Computed values

| Formula | System | Functional | Remark | Result |
|---|---|---|---|---|
| surface reaction CH3CH2I_ads → C2H5_ads + I_ads on Mo(110) with 10.7 × 10¹⁴ cm⁻² of preadsorbed CO | 1.12 nm² cell | RPBE//rev-vdW-DF2 | the reactant is unbound in this method, so this means little | activation barrier from the adsorbed reactant 1.45 eV |
| elementary step Ru(CH2CHCHCH2)(CO)3* → Ru(CH2CHCHCH2)(CO)2* + CO* on Ru(0001) in the presence of 7.5 preadsorbed CO per nm² | 1.59 nm² cell | RPBE//rev-vdW-DF2 | the saddle has no imaginary mode on a rigid slab; the reactant is unbound in this method, so this means little; the top lies below the separated reactants or products | activation barrier from the adsorbed reactant -0.04 eV |
| splitting of adsorbed SiH2I2 into adsorbed SiHI2 and one hydrogen adatom on Si-terminated NiSi2(111) with silicon predeposited at an areal density of 15.6 atoms/nm² | 1.15 nm² cell | rev-vdW-DF2 | this method missed its lab check on clean surfaces' barriers; a lower path, on which other bonds change too, may exist; only an estimate, as no saddle converged | activation barrier from the adsorbed reactant 0.53 eV; energy of the transition state relative to the gas-phase reactant 0.04 eV |
| the reaction Ir(acac)(CO)2* → Ir(acac)(CO)* + CO* on Ir(111) precovered with 15.5 Zn per nm² | 1.61 nm² cell, acac: acetylacetonate | r2SCAN+rVV10//rev-vdW-DF2 | the same calculation in rev-vdW-DF2 missed its lab check on clean surfaces' barriers | activation barrier from the adsorbed reactant 1.04 eV; energy of the transition state relative to the gas-phase reactant -0.10 eV |
| reaction Hf(MeCp)2* → Hf(MeCp)* + (MeCp)* on Hf/N-terminated HfN(100) | - | RPBE//rev-vdW-DF2 | only an estimate, as no saddle converged | activation barrier from the adsorbed reactant 0.71 eV |
| reaction Ni(tmeda)Cl2* → Ni(CH3N(CH2)CH2CH2N(CH3)CH3)Cl2* + H* on Al/Ni-terminated NiAl(110) precovered with 21.9 Ni per nm² | 1.64 nm² cell, tmeda: tetramethylethylenediamine | r2SCAN+rVV10//rev-vdW-DF2 | the same calculation in rev-vdW-DF2 missed its lab check on clean surfaces' barriers; may include the slab's own magnetism; the program warned about an electronic state; an adsorbed state may be short-lived; may be bound too weakly, as this method favours another spin | activation barrier from the adsorbed reactant 0.85 eV |
| reaction Al(iPr-amd)Cl2* → Al(iPr-amd)Cl* + Cl* on Al/Cu-terminated θ-CuAl2(101) | iPr-amd: N,N'-diisopropylacetamidinate | r2SCAN+rVV10//rev-vdW-DF2 | the same calculation in rev-vdW-DF2 missed its lab check | activation barrier from the adsorbed reactant 0.07 eV; energy of the transition state relative to the gas-phase reactant -1.29 eV |
| dissociation of HCHO* into CH2* and O* on the Si-terminated HfSi(210) surface (lattice parameters b < c < a) | - | rev-vdW-DF2 | this method missed its lab check | activation barrier from the adsorbed reactant 0.80 eV; energy of the transition state relative to the gas-phase reactant -1.10 eV |
| reaction Si2H6* → 2 SiH3* on Si-terminated tetragonal MoSi2(112) precovered with 3.6 (Cp) per nm² | 1.65 nm² cell | optB88-vdW//rev-vdW-DF2 | the same calculation in rev-vdW-DF2 missed its lab check on clean surfaces' barriers; the barrier may be too high, as the path starts above the reactants' lowest state; the layer rearranges into a higher form than its reference, and a lower one may exist; the search may have missed a lower arrangement of the layer | activation barrier from the adsorbed reactant 1.67 eV; energy of the transition state relative to the gas-phase reactant 1.23 eV |
| the reaction Ni(iPr-dad)2* → Ni(iPr-dad)* + iPr-dad* on Ni/Si-terminated NiSi(010) (axes b < a < c) | iPr-dad: 1,4-diisopropyl-1,4-diazabutadiene | RPBE//rev-vdW-DF2 | the surface itself rearranges; the barrier may be far too high, as the path may not begin at the reactant's lowest pose; may include a sideways shift of the top layer, which this method favours; the saddle is mainly another motion than the bond's breaking | activation barrier from the adsorbed reactant 0.66 eV |
| AlH(CH3)2* → AlH(CH3)* + CH3* on the Al/Rh-terminated RhAl(110) surface with 15.8 preadsorbed Al atoms/nm² | 1.01 nm² cell | r2SCAN+rVV10//rev-vdW-DF2 | the same calculation in rev-vdW-DF2 missed its lab check on clean surfaces' barriers; the surface itself rearranges | activation barrier from the adsorbed reactant 0.17 eV; energy of the transition state relative to the gas-phase reactant -1.37 eV |
| surface reaction N2O_ads → N2_ads + O_ads on Rh(111) with 3.0 × 10¹⁴ cm⁻² of preadsorbed PF3 | 1.01 nm² cell | RPBE//rev-vdW-DF2 | - | activation barrier from the adsorbed reactant 0.53 eV; reverse activation barrier from the separately adsorbed products 2.77 eV; energy of the transition state relative to the gas-phase reactant 0.52 eV; energy of the transition state less that on the clean surface, both relative to the gas 0.13 eV |
| splitting of adsorbed SiH3CH3 into adsorbed SiH2CH3 and one hydrogen adatom on Si-terminated TaSi2(10-12) with silicon predeposited at an areal density of 11.8 atoms/nm² | 1.53 nm² cell | r2SCAN+rVV10//rev-vdW-DF2 | the same calculation in rev-vdW-DF2 missed its lab check on clean surfaces' barriers | activation barrier from the adsorbed reactant 0.53 eV; reverse activation barrier from the separately adsorbed products 1.92 eV; energy of the transition state relative to the gas-phase reactant 0.13 eV |
| reaction Sc(N(CH3)2)3* → Sc(N(CH3)2)2* + N(CH3)2* on Al/Sc-terminated Al3Sc(111) precovered with 5.4 C2H5 per nm² | 2.03 nm² cell | rev-vdW-DF2 | this method missed its lab check on clean surfaces' barriers; the layer rearranges into a higher form than its reference, and a lower one may exist | activation barrier from the adsorbed reactant 1.95 eV; energy of the transition state relative to the gas-phase reactant 0.99 eV |
| dissociation of adsorbed CH3CH2CH2 into CH3CHCH2* and H* on Al-terminated Ni2Al3(10-11) | - | optB88-vdW//rev-vdW-DF2 | the same calculation in rev-vdW-DF2 missed its lab check | activation barrier from the adsorbed reactant 1.04 eV |
| reaction SiH3N(CH3)2* → N(CH3)2* + SiH3* on Si-terminated tetragonal WSi2(112) precovered with 12.9 O per nm² | 1.24 nm² cell | r2SCAN+rVV10//rev-vdW-DF2 | the same calculation in rev-vdW-DF2 missed its lab check on clean surfaces' barriers; the surface itself rearranges; may include a further rebuilding of the surface | activation barrier from the adsorbed reactant 2.02 eV; energy of the transition state relative to the gas-phase reactant 0.37 eV |